Within r²SCAN ΔSCF on r²SCAN+rVV10 geometries, an O atom (in O3; bonded to 2 O) of reacted O3 (turned into ClO3 (with Cl from the slab, on Si)) on Cl-terminated α-cristobalite SiO2(101) (4.9 Cl/nm²) (surface coverage 0.61 nm⁻²) (remark: not checked against measurements; other products may be lower; less sure, as electrons probably drifted into a level that the hole pulls down) is found to have a core-level shift of O 1s with respect to the O bonded to 2 O in gaseous O3 of -5.55 eV and a final-state shift ΔEf of the O 1s level relative to O bonded to 2 O in gaseous O3 of -2.69 eV.

K substituting for Al in wurtzite AlN in P63mc, #186 (charge -1, spin 1/2, about Cs symmetry, nucleus: K with 5 N at 2.29 to 3.10 Å, part of the defect, 2.29 Å from the atom with the most spin) was studied in PBEsol on HSE06 geometries (remark: the isotropic part lacks core polarization), where its isotropic hyperfine constant a_iso of potassium-39 equals -2.67 MHz and its anisotropic ³⁹K hyperfine constant b (A∥ = a + 2b) equals 8.20 MHz.

Within r²SCAN ΔSCF on r²SCAN+rVV10 geometries, an O atom (in C12H10Co2O6; bonded to C; one of 3 alike) of reacted dicobalt hexacarbonyl tert-butylacetylene (rearranged) on clean monoclinic HfO2(-111) slab (surface coverage 0.76 nm⁻²) (remark: not checked against measurements; other products may be lower) is found to have an initial-state part of the O 1s shift (relative to O bonded to C in gaseous CCTBA) of 0.89 eV.

CHCCHCHC(ads) → CCHCHCC(ads) + H(ads) on Al/Cu-terminated η2-CuAl(001) in the b < c < a axis setting was studied in harmonic transition-state theory on optB88-vdW//rev-vdW-DF2 (remark: the same calculation in rev-vdW-DF2 missed its lab check on barriers), where its log10(k1/s⁻¹), forward step, T = 200 °C equals 1.8, its log10(k1/s⁻¹), forward step, T = 300 °C equals 3.9, its log10(k1/s⁻¹), forward step, T = 400 °C equals 5.3 and its common logarithm of the rate constant of the back reaction in s⁻¹ per site, at 300 °C and unit coverages equals 5.3.